LaSeCl [Pnma, No. 62], neutral lanthanum-site vacancy, vs. pure elements, 24 atoms/cell / DFT-PBEsol / formation enthalpy 8.18 eV
GaAlS$_3$, neutral sulfur-site vacancy (next to 3 Al and 1 Ga) in a sheet, vs. pure elements, 20 atoms/cell / BLYP (remark: doubtful: it includes the strain energy of another functional's geometry) / formation enthalpy 2.10 eV
Cs$_3$RbCd$_2$Pb$_2$ [Pm, No. 6], neutral lead-site vacancy (site 2 of 2), vs. pure elements, 32 atoms/cell / DFT-PBEsol (remark: doubtful) / formation enthalpy 1.39 eV
TaMo$_3$Se$_4$Te$_4$ [Cm, No. 8], neutral interstitial oxygen atom, vs. pure elements, 24 atoms/cell / DFT-PBEsol (remark: doubtful: it includes the strain energy of another functional's geometry) / formation enthalpy -1.53 eV
Co$_2$HfCSi [Cmcm, No. 63], neutral carbon self-interstitial, vs. pure elements, 30 atoms/cell / DFT-PBEsol / formation enthalpy 2.43 eV
CaGa$_4$ [P$\bar{1}$, No. 2], neutral gallium-site vacancy (site 1 of 2), 25-atom host supercell, Ga-rich regime / r2SCAN+SOC (remark: doubtful: it includes the strain energy of another functional's geometry) / formation enthalpy 0.63 eV
Rb$_2$Cd$_2$OSe$_2$ [C2/m, No. 12], neutral oxygen-site vacancy, vs. pure elements, 28 atoms/cell / GAM (remark: doubtful: it includes the strain energy of another functional's geometry) / formation enthalpy 2.35 eV
Fe$_2$IrCo$_2$NiGa$_2$ [P$\bar{4}$m2, No. 115], neutral nickel-on-gallium antisite, vs. pure elements, 32 atoms/cell / DFT-PBEsol / formation enthalpy 0.96 eV
ZrTi$_2$Sn$_2$S$_{10}$ [P3m1, No. 156], neutral zirconium-on-titanium antisite (site 2 of 2), vs. pure elements, 45 atoms/cell / optB88-vdW (remark: doubtful: it includes the strain energy of another functional's geometry) / formation enthalpy -0.94 eV
Na2CdMnCl6 [R3], neutral Mn interstitial, 30-atom cell, from the pure elements / MS0 (remark: doubtful: it includes the strain energy of another functional's geometry) / formation enthalpy 1.76 eV
In$_4$PAs$_2$Sb [P$\bar{4}$2m, No. 111], neutral phosphorus-site vacancy, vs. pure elements, 32 atoms/cell / DFT (LDA) (remark: doubtful: it includes the strain energy of another functional's geometry) / formation enthalpy 2.42 eV
NiCr$_2$Te$_4$ [I4$_1$/amd, No. 141], neutral chromium-on-nickel antisite, vs. pure elements, 28 atoms/cell / DFT-PBEsol / formation enthalpy 0.94 eV
Sr8ZnBi5 [I-4], neutral H interstitial, 28-atom cell, from the pure elements / SevenNet-0 (machine-learned potential) / formation enthalpy -0.40 eV
Sc$_3$GeN$_2$ [P6$_3$/mmc, No. 194], neutral scandium-site vacancy (6-fold site), vs. pure elements, 36 atoms/cell / MS-B86bl (remark: doubtful: it includes the strain energy of another functional's geometry) / formation enthalpy 4.44 eV
SnZnSeTe [Cm], neutral Te vacancy, 36-atom cell, from the pure elements / r2SCAN+SOC (remark: doubtful: it includes the strain energy of another functional's geometry) / formation enthalpy 1.28 eV
HfTaC$_2$ [R$\bar{3}$m, No. 166], neutral hafnium-site vacancy, vs. pure elements, 28 atoms/cell / DFT (LDA) (remark: doubtful: it includes the strain energy of another functional's geometry) / formation enthalpy 7.09 eV
Mg4NbPd5 [P4/mmm], neutral Nb vacancy, 40-atom cell, from the pure elements / DFT-r2SCAN / formation enthalpy 1.87 eV
CuZrBr$_6$ [C2, No. 5], neutral bromine-site vacancy (next to 1 Cu), vs. pure elements, 32 atoms/cell / r2SCAN+D3(BJ) / formation enthalpy 1.24 eV
Au$_2$GeSb [R$\bar{3}$m, No. 166], neutral germanium-on-antimony antisite, vs. pure elements, 28 atoms/cell / DFT-PBEsol / formation enthalpy 0.29 eV
W$_4$Mo$_3$ [R3m, No. 160], neutral tungsten-site vacancy (next to 5 Mo and 3 W), 28-atom host supercell, Mo-rich regime / DFT-r2SCAN / formation enthalpy 3.38 eV
Ga$_4$Al$_3$P$_2$As$_5$ [Cm, No. 8], neutral arsenic-site vacancy (site 5 of 5), vs. pure elements, 42 atoms/cell / DFT-HSE06 / formation enthalpy 4.39 eV
Pt$_2$GeSi [Pmc2$_1$, No. 26], neutral silicon-site vacancy (site 1 of 2), vs. pure elements, 32 atoms/cell / PET-MAD-S 1.6 (machine-learned potential) / formation enthalpy 1.28 eV
MnAuCu$_6$ [P$\bar{6}$m2, No. 187], neutral manganese-on-copper antisite (site 1 of 2), vs. pure elements, 24 atoms/cell / WC (remark: not the ground state; doubtful: it includes the strain energy of another functional's geometry) / formation enthalpy 0.44 eV
GaAl$_3$N$_3$P [Amm2, No. 38], neutral aluminum-on-gallium antisite, vs. pure elements, 64 atoms/cell / DFT-r2SCAN / formation enthalpy -1.18 eV